Simulation summary

crystal, symmetry, case, method, net spin moment of the cell [μB], largest spin moment on one atom [μB]
cesium monouranate, I4/mmm, "substitutional vanadium impurity at the uranium site, 1 in 5", PBEsol+U, 0.947, 0.097
CuTe4Ti2, I4_1/amd, "In_Cu, 1 in 4", HISS, 7.425, 0.979